Computed values

Q: What does r2SCAN give for Mo substituting for Si in TaSi2 in P3112 (1 in 18)?
A: The substitutional energy is 2.3 eV.

Task: estimate the PBEsol result for Mg_{Si} in chalcopyrite ZnSiP₂ (1 in 10).
Answer: substitutional energy 1.7 eV

Q: What does BEEF-vdW give for Zn_{Ga} (site 3 of 4) in CdGa₅Al₅O₁₆ (cadmium gallium aluminum oxide) in Cm (1 in 5) (remark: doubtful: it includes the strain energy of another functional's geometry)?
A: The substitutional energy is 2.6 eV.

Task: estimate the HSE06 result for Pt_{Pd} (site 2 of 3) in Pd₃Au₂Cu₃ intermetallic in Pmmm (1 in 12).
Answer: substitutional energy 0.2 eV

Task: estimate the LDA result for Se_{Te} (site 3 of 3) in ZrTe₃ (zirconium telluride) in P2₁/m (1 in 24).
Answer: substitutional energy -0.2 eV

Q: What does PET-MAD-S 1.6+D3(BJ) (machine-learned potential) give for B_{Ga} (site 1 of 2) in In₂GaSb₃ (indium gallium antimonide) in P3m1 (1 in 8)?
A: The substitutional energy is 2.5 eV.

Q: What does PBEsol give for In_{Ag} (13-fold site) in Pd₂Ag₇ intermetallic in P-62m (1 in 21) (remark: doubtful)?
A: The substitutional energy is -0.8 eV.

Task: estimate the r2SCAN+D3(BJ) result for Si_{Sb} (site 3 of 4) in Sb₂S₃ in P-1 (1 in 16).
Answer: substitutional energy 0.3 eV

Q: What does MACE-MPA-0 (machine-learned potential) give for Ti_{Zr} in Mg₂ZrIr₃ intermetallic in P2/m (1 in 8)?
A: The substitutional energy is 0.1 eV.

Q: What does LDA give for Be_{Bi} (3-fold site) in laitakarite (Bi₄Se₃) (1 in 16) (remark: doubtful: it includes the strain energy of another functional's geometry)?
A: The substitutional energy is 2.1 eV.

Task: estimate the r2SCAN result for S_{O} (site 2 of 2) in monoclinic LaNbO₄ (1 in 16) (remark: doubtful: it includes the strain energy of another functional's geometry).
Answer: substitutional energy 3.7 eV

Q: What does PBEsol give for Pb_{Ga} (site 3 of 3) in Ga₃AlAs₂Sb₂ in Pm (1 in 12) (remark: doubtful)?
A: The substitutional energy is 1.4 eV.

Task: estimate the PET-MAD-S 1.6 (machine-learned potential) result for Mo_{W} in NbW₃CN₃ in P-6m2 (1 in 9).
Answer: substitutional energy -0.4 eV

Task: estimate the r2SCAN+D3(BJ)-ATM result for Sn_{Ga} in TiIrZnGa intermetallic in F-43m (1 in 8).
Answer: substitutional energy 1.2 eV

Task: estimate the PBEsol result for Zn substituting for Ge in YbFe2Ge2 in I4/mmm (1 in 10).
Answer: substitutional energy 1.2 eV

Task: estimate the r2SCAN result for Zn substituting for Ni (next to 8 Ni and 4 V) in V4Ni5 in I4/mmm (1 in 15).
Answer: substitutional energy 0.2 eV